VNi4Pt in P21/m, no. 11 by r2SCAN -> density of states at the Fermi level 0.92 per eV per atom
La2Cu15Ag2 in R-3m, no. 166 by r2SCAN -> density of states at the Fermi level 0.53 per eV per atom
Ti4VZn in C2/m, no. 12 by r2SCAN -> density of states at the Fermi level 0.71 per eV per atom
LaMgNi2Zn2 in P-3m1, no. 164 by r2SCAN -> density of states at the Fermi level 0.41 per eV per atom